Calculated properties

* Sc6In2CN (space group P4/mmm): DFT (r2SCAN) incompressibility 108 GPa
* SmSnO (space group #129): DFT (PBEsol) incompressibility 49 GPa
* Cs2BaZn2Te4 (space group C2/m): DFT (PBEsol) incompressibility 17 GPa
* ZrPd (space group #129), on the lattice of NbPd: hybrid DFT (HSE06) incompressibility 218 GPa
* AgAl2S4 (space group #111): MACE-MPA-0 (machine-learned potential) incompressibility 37 GPa
* BaPbTa2S6 (space group #123): DFT (PBEsol) incompressibility 101 GPa
* Hg2Zn5S7 (space group #160): PET-OMAD-S (machine-learned potential) incompressibility 69 GPa
* Nb4Au (space group #69): PET-OMAD-S (machine-learned potential) incompressibility 161 GPa
* FePd2PtNi4 (space group Pmmm): DFT (PBEsol) incompressibility 221 GPa
* SrY4S5 (space group #166): PET-OMat-S (machine-learned potential) incompressibility 79 GPa
* BaGa2Se2Te2 (space group #66): hybrid DFT (HSE06) incompressibility 25 GPa
* LiZrCoSi (space group F-43m): DFT (r2SCAN) incompressibility 152 GPa
* Zn3N2 (space group P63/mmc): DFT (PBEsol) incompressibility 151 GPa
* Na3ScCl6 (space group #148): PET-OMAD-S+D3(BJ) (machine-learned potential) incompressibility 27 GPa
* TlTeS (space group #14): PET-OMAD-S (machine-learned potential) incompressibility 31 GPa
* V3WC4 (space group #123): MACE-MPA-0 (machine-learned potential) incompressibility 343 GPa
* NbMo5 (space group #65): PET-OMat-S (machine-learned potential) incompressibility 236 GPa
* C10H12As2 (space group #2): rVV10 incompressibility 11 GPa
* KHfS2 (space group #166): DFT-LDA incompressibility 72 GPa
* NaBaSrO6At (space group #216): DFT (PBEsol) incompressibility 83 GPa
* Ti2CoPtSi2 (space group #160), on the lattice of Ti2CoNiSi2: DFT (r2SCAN) incompressibility 229 GPa
* BaV4O6 (space group #123): DFT (r2SCAN) incompressibility 212 GPa
* KLaCl4 (space group #123), on the lattice of KLaBr4: LDA+SOC incompressibility 15 GPa
* Mg2NiCu (space group #225): DFT (PBEsol) incompressibility 87 GPa